Computed values

Potassium interstitial migration in rhombohedral LaAlO3 (path: the lowest for long-range travel, charge +1) was studied in r²SCAN (remark: rough, as the host's stress is far from linear; a rival form or path lies close; not checked against measurements), where its migration energy Em at ΔV/V0 = -1.5% (hydrostatic) equals 1.550 eV, its migration energy Em at ΔV/V0 = +1.5% (hydrostatic) equals 1.361 eV and its activation energy for migration under +2% biaxial strain in the (001) plane equals 1.210 eV.

Within PBEsol, diffusion of the Pt_{Zr}-V_{Zr} complex in cubic ZrN (path: the lowest for long-range travel) (remark: a rival form or path lies close; not checked against measurements) is found to have a migration energy Em at ΔV/V0 = -1.5% (hydrostatic) of 3.326 eV, a migration energy Em at ΔV/V0 = +1.5% (hydrostatic) of 3.147 eV, a minimum hopping barrier among orientations at ε_biaxial = -2% in the (001) plane of 3.313 eV, a minimum hopping barrier among orientations at ε_biaxial = +2% in the (001) plane of 2.893 eV, a migration energy at -1% strain under uniaxial stress along [100], most favorable orientation of 3.235 eV and a migration energy at +1% strain under uniaxial stress along [100], most favorable orientation of 3.165 eV.